Simulation summary

| compound | symmetry | system | functional | DOS near E$_F$ (about ±0.2 eV) [states/eV per atom] |
|---|---|---|---|---|
| HfB$_{12}$(001) surface | Fm-3m, cubic | 3.7 Å thick | TM | 0.458 |